DFT results

transition-state theory on HSE06-D3(BJ)//r²SCAN+rVV10 (no better than guessing on published processes) run on Si0.5Ge0.5(100)-(2×1) surface with one H per dimer atom versus an amorphous SiO2 surface with 4.1 OH per nm², initial uptake of tetrakis(ethylmethylamido)hafnium with no inhibitor, precursor supplied at 10 Pa (remark: r2SCAN+rVV10 missed its lab check on sticking probabilities; first steps on ideal surfaces, not a film's selectivity; one patch of a glass that a learned potential made; the slab has a lower form; this approach missed its lab check on selectivity; uptake on SiO2 may be too high) finished: log10 of the uptake rate on H-terminated SiGe over that on SiO2 (150 °C) = -0.1, log10 of the uptake rate on H-terminated SiGe over that on SiO2 (250 °C) = -0.8, log10 of the uptake rate on H-terminated SiGe over that on SiO2 (350 °C) = -1.7